Calculated properties

Q: What does r²SCAN with a full core hole give for an O atom (of a hydroxyl; neighbours Ga at 1.91 Å (which has 5 O), In at 2.23 Å (6 O), Zn at 2.24 Å (6 O); H at 0.994 Å; 0.99 Å from the defect) at interstitial H (charge +1; as a hydroxyl; nearest metals Ga at 2.3 Å, Zn at 2.5 Å, In at 2.6 Å, In at 2.9 Å and Ga at 2.9 Å) in amorphous InGaZnO_x (In/Ga/Zn molar ratio 1/3/6) (1 eV broadening, energy scale calibrated to ZnO's measured peak) (remark: not checked against measurements; a learned potential made the glass)?
A: The X-ray absorption cross-section σ at O K-edge peak 1 of 2 is 1.04 Mb and the O K-edge XAS peak cross-section (peak 2 of 2) is 1.40 Mb.

Task: estimate the B3LYP-D4/C-PCM result for the first transition state in the aqueous cleavage of the Si-O bond of SiF3-OB(OH)3⁻ (a cluster model of borosilicate glass) by F⁻ (3 further explicit waters, etchant at 1 mol/L, associative path; at this point: Si-F forms) (remark: continuum solvation is poor at so high a charge).
Answer: internuclear distance of the scissile Si–O bond to the leaving group 1.562 Å, magnitude of the imaginary wavenumber 97 cm^-1, d(Si–F) of the forming bond 2.586 Å and ∠(incoming group···central atom–leaving group) 84 °